Computed values

1. C8H10CdClN5O2S2 (space group P21): r²SCAN+rVV10 electrons per atom (filled shells, Cl 3p) 5.7, band centre from the valence band top (filled shells, Cl 3p) -2.43 eV
2. Sc<sub>6</sub>Ge<sub>2</sub>BiSe<sub>3</sub> (space group C2/m, No. 12): r²SCAN electrons per atom (filled shells, Sc 3d) 1.8, band centre from the Fermi level (filled shells, Sc 3d) -2.66 eV, electrons per atom (filled shells, Ge 4s) 1.5, band centre from the Fermi level (filled shells, Ge 4s) -8.52 eV, electrons per atom (filled shells, Ge 4p) 3.4, band centre from the Fermi level (filled shells, Ge 4p) -2.04 eV
3. C<sub>4</sub>H<sub>6</sub>N<sub>8</sub>S<sub>2</sub> (space group P2<sub>1</sub>/c, No. 14): r²SCAN+rVV10 electrons per atom (filled shells, S 3p) 3.8, band centre from the valence band top (filled shells, S 3p) -2.94 eV
4. CsK2SbI6 (space group R3): r²SCAN+rVV10 electrons per atom (filled shells, Cs 5p) 6.0, band centre from the valence band top (filled shells, Cs 5p) -7.44 eV, electrons per atom (filled shells, K 3p) 6.0, band centre from the valence band top (filled shells, K 3p) -12.76 eV, electrons per atom (filled shells, Sb 5s) 2.0, band centre from the valence band top (filled shells, Sb 5s) -7.76 eV